Simulation summary

monoclinic vanadium(III) oxyfluoride [P21/c, monoclinic]; DFT-PBEsol; minimum first-shell distance around O 1.988 Å; maximum first-shell O–neighbour separation r_max 2.036 Å
orthorhombic NiPtCo2Fe2 [Amm2, orthorhombic]; DFT-PBEsol; N(E) within ~0.2 eV of E_F 0.894 states/eV per atom; spin polarization near the Fermi level -51.13 %; largest local spin magnetic moment μ_spin 2.726 μ_B